Computed values

With optB88-vdW, we obtain for CoPdPt6Si4 in Pm a density of states within about 0.4 eV of the Fermi level of 0.340 states/eV per atom.